Simulation summary

I41/a CaWO4(001) on 4H SiC(11-20)
functional: r²SCAN+rVV10
W_sep: 2.27 J m⁻²
shortest nearest-neighbour distance across the interface: 1.68 Å
interfacial dipole: -0.71 eV

P-4m2 Si3Ge(112) [diamond structure (110)] on P-43m Cu3NbSe4(110)
functional: r²SCAN+rVV10
W_sep: 1.04 J m⁻²
shortest nearest-neighbour distance across the interface: 2.29 Å
interfacial dipole: 0.82 eV

P2/c MgWO4(110)/Fd-3m Lu2Sn2O7(110) interface
functional: r²SCAN+rVV10
W_sep: 1.19 J m⁻²
shortest nearest-neighbour distance across the interface: 2.01 Å
interfacial dipole: 0.86 eV

Fm-3m ThGe(100)/P4/nmm Ta2Se(001) interface
functional: r²SCAN+rVV10
W_sep: 0.72 J m⁻²
shortest nearest-neighbour distance across the interface: 3.04 Å
contact potential Vc: 0.12 eV